Calculated properties

Al5In3P2As2Sb4 (space group Cm) (+1.6% biaxial strain in the (010) plane, other dimensions held) was studied in DFT (PBEsol), where its avg. NN distance rNN equals 2.544 Å, its distance from indium to the closest atom in its first coordination shell equals 2.578 Å and its distance from indium to the furthest atom in its first coordination sphere equals 2.793 Å.